Task: estimate the r2SCAN+rVV10 result for MgPdBi (F-43m, cubic).
Answer: formation energy -0.5 eV/atom

Task: estimate the DFT-r2SCAN result for Y3AsS3 (Pm-3m, cubic).
Answer: calculated E_gap 0.6 eV

Task: estimate the DFT-r2SCAN result for Sr4CdRe2O12 (P-1).
Answer: density 6.29 g/cm3 and E_coh 5.45 eV/atom

Q: What does VASP (PBEsol with hybrid band edges) give for 4H-SiC, doped with 10^18.3 cm⁻³ Al, grown at 1350 °C with anion share 1 and 10^−1 bar of hydrogen (remark: hydrogen from H2 or its compound with the anion, whichever gives it the lower chemical potential)?
A: The log₁₀ of the valence-band hole concentration in cm⁻³ is 16.09, the acceptor level EA is 0.354 eV, the base-10 logarithm of the compensating charge per cubic centimeter is 14.13 and the dopant supersaturation is -0.354 eV.

Q: What does DFT-r2SCAN give for Ni2RhPt2 (P4/m, tetragonal)?
A: The formation energy is -0.1 eV/atom.

Task: estimate the r2SCAN+rVV10 result for the (111) surface plane of CuZn2TeI3 (Pmm2, orthorhombic).
Answer: ionisation energy I at the semilocal level 5.11 eV and semi-local DFT electron affinity (EA) 3.94 eV

Q: What does PBE+D3 give for LaZrTaO6 (P312)?
A: The formation energy is -3.3 eV/atom.

Task: estimate the DFT-r2SCAN result for the (01-12) surface plane of RhSn4 (P3121, trigonal).
Answer: work function Φ 4.3 eV

Task: estimate the r2SCAN+rVV10, with faces that a learned potential relaxed and DFT didn't result for KNdTe4 (P4/nbm, tetragonal) (face: (0 0 1)).
Answer: energy of formation of a 5 nm nanocrystal based on surface slabs optimised with an ML potential instead of DFT -1.002 eV/atom

Q: What does r2SCAN+rVV10 give for Cs2Zn5O6 (P-4m2, tetragonal)?
A: The density is 5.90 g/cm3, the formation energy ΔEcp relative to the most competing phases is 102 meV/atom and the E_coh is 3.59 eV/atom.

Q: What does r2SCAN+rVV10 give for In2ZrBr6 (P4/mnc, tetragonal)?
A: The magnetic moment per atom is 0.0 μB/atom.

Task: estimate the DFT-r2SCAN result for LaIrIn (P-62m, hexagonal).
Answer: formation energy -0.8 eV/atom

Q: What does DFT-r2SCAN give for Fe2P-type dimanganese phosphide?
A: The magnetic moment per atom is 1.4 μB/atom.

Q: What does the study of doping limits (r2SCAN+rVV10, against HSE06's band edges) give for CsLaTe2 (R-3m, rhombohedral)?
A: The depth of the n-type pinning level below the bottom of the conduction band is -0.97 eV.

Task: estimate the VASP (PBEsol) result for 4H-SiC, doped with 10^16.7 cm⁻³ Al, grown at 2175 °C with anion share 1 and 10^−1 bar of hydrogen (remark: hydrogen from H2 or its compound with the anion, whichever gives it the lower chemical potential; in holes, at the solubility limit).
Answer: base-10 logarithm of the doping limit per cm³ 20.68

Task: estimate the DFT-PBE result for NaCl-type yttrium monotelluride.
Answer: formation energy -1.3 eV/atom

Task: estimate the DFT-HSE06 result for RbBa3(N3)Te3 (P2/m, monoclinic).
Answer: calculated smallest direct band-gap energy Eg,dir 2.39 eV

Q: What does DFT-HSE06 give for Ag2Au3S5 (C2/m, monoclinic)?
A: The calculated E_gap is 1.1 eV.

Q: What does HSE06, with the vacuum from r2SCAN+rVV10 give for the (11-20) surface plane of Zn2ZrON2 (P3m1, trigonal)?
A: The HSE06 ionization potential is 4.20 eV and the EA (HSE06, most stable surface) is 2.04 eV.

Q: What does DD-r2SCANH with spin-orbit coupling give for PbBrF (P4/nmm)?
A: The calculated E_gap is 3.9 eV.

Q: What does DFT-r2SCAN give for Ti2Ta3AlC4 (P-6m2, hexagonal)?
A: The formation energy is -0.8 eV/atom.

Task: estimate the DFT-r2SCAN result for Ag3Sb (Pmmn, orthorhombic).
Answer: density 9.48 g/cm3, formation energy ΔEcp relative to the most competing phases 46 meV/atom, E_coh 2.74 eV/atom and total DOS at the Fermi energy 0.20 per eV per atom
Experiment gives Ag3Sb (dyscrasite) a density of 9.74 g/cm³.

Task: estimate the DFT-HSE06 result for Rb2LiLuCl6 (I4/m, tetragonal).
Answer: calculated smallest direct band-gap energy Eg,dir 6.81 eV

Task: estimate the r2SCAN+rVV10 result for Fe5S12 (P-1, triclinic) (no spin).
Answer: formation energy -0.4 eV/atom

Task: estimate the DFT-r2SCAN result for C15 CaNi2 (Fd-3m, cubic).
Answer: largest atom-resolved magnetic moment 0.25 μB, magnetization 0.10 T, unsigned degree of spin polarisation at EF 16 % and lowest energy among non-FM spin configurations, referenced to FM 3 meV per magnetic atom

Task: estimate the DD-r2SCANH result for Li2CaO2 (P-3m1, trigonal).
Answer: calculated E_gap 7.3 eV

Q: What does Quantum ESPRESSO (PBE, equivalent core) give for the CH2-bridged dimer HO–Si(NH)–CH2–Si–OCH3 subjected to −1% strain?
A: The N 1s chemical shift is -1.30 eV and the Si(2p) core-electron binding energy shift at the right atom is 1.34 eV.

Task: estimate the DFT code (r2SCAN) result for 10^15.9 cm⁻³ Li-doped ZnSe from growth at 500 °C and anion share 1.
Answer: log₁₀ of the valence-band hole concentration in cm⁻³ 16.10, acceptor level EA 0.0820 eV and dopant supersaturation -0.955 eV

Task: estimate the DFT-r2SCAN result for the (112) surface plane of CeNi2Si2 (I4/mmm, tetragonal).
Answer: surface formation energy 1.6 J m-2

Task: estimate the DFT-r2SCAN result for the (100) surface of LiMo6S8 (P1).
Answer: surface formation energy 0.5 J m-2

Q: What does r2SCAN+rVV10 give for the (10-12) surface plane of SrPdAs (P63/mmc, hexagonal)?
A: The surface formation energy is 1.0 J m-2.

Q: What does the study of a defect (r2SCAN+rVV10, against HSE06's band edges) give for a H interstitial in spinel Y2CdSe4?
A: The mid-gap defect formation energy in the most favourable chemical-potential limit is 1.22 eV.